DFT results

crystal, system, theory, result
"the second transition state in the aqueous cleavage of the Si-C bond of Si(OH)3-CF3 (a cluster model of a low-k film, as made or after a plasma) by HF", "3 further explicit waters, etchant at 1 mol/L, associative path; at this point: Si-C breaks and 3 H transfers", ωB97M-V/SMD//B3LYP-D4, Si-C Wiberg bond order (bond to the leaving group) 0.11; intrinsic atomic orbital charge on the central Si 1.97 e; intrinsic atomic orbital charge on the leaving C 0.36 e
"intermediate in the aqueous cleavage of the Si-C bond of Si(OH)3-CH2F (a cluster model of a low-k film, as made or after a plasma) by HF", "3 further explicit waters, etchant at 1 mol/L, associative path; at this point: adduct", ωB97M-V/SMD//B3LYP-D4, Si-C Wiberg bond order (bond to the leaving group) 0.72; intrinsic atomic orbital charge on the central Si 1.82 e; intrinsic atomic orbital charge on the leaving C -0.38 e; Si-F Wiberg bond order (new bond) 0.46